Computed values

With HISS, we obtain for the (11-20) surface of MgAgCl3 (space group R-3) (9.7 Å film) (remark: doubtful: it includes the strain energy of another functional's geometry) a surface formation energy of 0.21 J/m^2.
With HSE06, we obtain for the (001) surface plane of lithium superoxide (LiO2) (space group Pbca) (t_film = 11.0 Å) (remark: doubtful: it includes the strain energy of another functional's geometry) a surface formation energy of 0.29 J/m^2.
With PBEsol, we obtain for the (110) Mg4AgIn5 surface (space group P4/mmm) (t_film = 6.8 Å) a surface formation energy of 0.68 J/m^2.
Calculations on the (010) PdZn5 surface (space group Amm2) (t_film = 4.2 Å) with PBEsol yield a surface formation energy of 1.32 J/m^2.
With r2SCAN+D4, we obtain for the (100) SrIn8 surface (space group I4/mmm) (t_film = 14.7 Å) (remark: doubtful: it includes the strain energy of another functional's geometry) a surface formation energy of 0.46 J/m^2.
With MACE-MPA-0 (machine-learned potential), we obtain for the (001) TiVGe surface (space group P4/nmm) (t_film = 14.0 Å) a surface formation energy of 1.73 J/m^2.
With PBEsol, we obtain for the (11-20) Mg2LaAs2 surface (space group P-3m1) (t_film = 10.9 Å) a surface formation energy of 0.94 J/m^2.
Calculations on the (100) BaZn2AlGe surface (space group I4mm) (t_film = 6.7 Å) with r²SCAN yield a surface formation energy of 0.86 J/m^2.
With PET-MAD-S 1.6 (machine-learned potential), we obtain for the (110) ScAgCuIn surface (space group F-43m) (t_film = 11.5 Å) a surface formation energy of 1.22 J/m^2.
Calculations on the (010) surface plane of BVO (BiVO4) (space group Pbcn) (t_film = 11.9 Å) with HSE06 yield a surface formation energy of 0.21 J/m^2.
Calculations on the (11-20) surface of ZnSn2Bi (space group R3m) (8.7 Å film) with r²SCAN yield a surface formation energy of 0.39 J/m^2.
With r²SCAN, we obtain for the (11-20) surface of SrMnF6 (space group R-3m) (7.1 Å film) a surface formation energy of 0.24 J/m^2.